{"compound": "VFe2Pt9", "space_group": "P4/mmm, no. 123", "system": "neutral vanadium-on-Pt antisite (site 1 of 4), periodic cell with 48 atoms", "method": "r²SCAN+rVV10", "density of states within about 0.4 eV of the Fermi energy [states/eV per atom]": 0.767, "degree of spin polarisation around E_F [%]": -6.94, "highest spin magnetic moment among all atomic sites [μB]": 3.626}
{"compound": "ScTiCu4Al2(110) surface", "space_group": "I4_1/amd, no. 141", "system": "10.7 Å thick film", "method": "DFT (PBEsol)", "density of states within about 0.2 eV of the Fermi energy [states/eV per atom]": 0.548}
{"compound": "BaRh2Sb(10-10) surface", "space_group": "R-3m, no. 166", "system": "6.5 Å thick film", "method": "DFT (r2SCAN)", "electron work function [eV]": 3.57}
{"compound": "CaMnRuGe2(100) surface", "space_group": "I-4m2, no. 119", "system": "8.0 Å thick film", "method": "PET-OMat-S (machine-learned potential)", "surface formation energy [J/m2]": 1.37}